Computed values

KSn [I4_1/acd] by r2SCAN → calculated band gap 1.09 eV
CaAu2Si2 [I4/mmm] by r2SCAN → plasma energy in r2SCAN 5.70 eV, resistivity at 300 K of a square wire 8 nm wide in r2SCAN 25.7 μΩ cm, phonon-limited resistivity at 77 K by Ziman's formula in r2SCAN 2.39 μΩ cm, Drude lifetime of the electrons at 300 K in r2SCAN 11.3 fs, rise of the phonon-limited resistivity with temperature at 300 K in r2SCAN 0.363 % per K, ratio of the highest to the lowest resistivity by direction in r2SCAN 1.55
Ti2GeC MAX phase by r2SCAN → formation energy -0.89 eV per atom
Ca2Ge [Fm-3m] by HSE06 → calculated band gap 1.02 eV
scheelite-type hafnium germanate by Boltzmann equation in the hybrid HSE06 → share of the lattice thermal conductivity that is tunnelling between modes at 300 K by the Boltzmann equation in HSE06 3.01 %, ratio of the best direction's lattice thermal conductivity to the worst's at 300 K by the Boltzmann equation in HSE06 1.43, lattice thermal conductivity in its worst direction at 300 K by the Boltzmann equation in HSE06 9.59 W/(m K), mean width of the phonons, as a share of their frequency, at 300 K by the Boltzmann equation in HSE06 1.09 %, mean lattice thermal conductivity in HSE06 at 300 K 12.4 W/(m K)
Cd3Se2S [Cc] by r2SCAN → density 5.28 g/cm³, energy above competing phases 4 meV/atom, cohesive energy 2.65 eV/atom
(0001) Ba2Ge5Si3O18 surface [P-6] by r2SCAN (remark: may be polar) → surface energy 1.39 J/m²
CrP2O7 [P21] by Boltzmann equation in r²SCAN+U (remark: without scattering by spins) → ratio of the best direction's lattice thermal conductivity to the worst's at 300 K by the Boltzmann equation in r2SCAN+U 1.96, lattice thermal conductivity in its worst direction at 300 K by the Boltzmann equation in r2SCAN+U 3.06 W/(m K), mean lattice thermal conductivity in r2SCAN+U at 300 K 4.10 W/(m K)
SrIrAs [P213] by r²SCAN+rVV10 → density 8.52 g/cm³, energy above competing phases -3 meV/atom, cohesive energy 5.08 eV/atom, states at Fermi level 0.21 per eV per atom
KSc(CO3)2 [R-3] by r2SCAN → Debye mean of the sound speeds 3.17 km/s, highest sound speed in any direction 7.54 km/s, lowest sound speed in any direction 2.22 km/s, acoustic impedance of a polycrystal 15.1 MRayl, least lattice thermal conductivity at 300 K by Cahill's model 1.06 W/(m K)
Mn5O8 [C2/m] by r²SCAN, with HSE06's ε∞ → highest vibration at Γ, with the longitudinal shift 722 cm⁻¹, static birefringence 0.643
La2Ru2Si2C [C2/m] by PBEsol → shear modulus 52 GPa, Young's modulus 133 GPa